Crystal; Case; Theory; Remark; Energy relative to the mean of the two neighbouring charge states (positive if this form is never stable) [eV]
indium gallium oxide (amorphous, 1 In per 1 Ga); "O vacancy holding one H (charge 0; as H on metal; the missing O was bonded to 3 In and 1 Ga; nearest metals Ga at 1.7 Å, In at 2.2 Å, In at 2.7 Å, In at 2.8 Å and Ga at 3.5 Å)"; DFT-HSE06; "not checked against measurements; a learned potential made the glass"; 1.78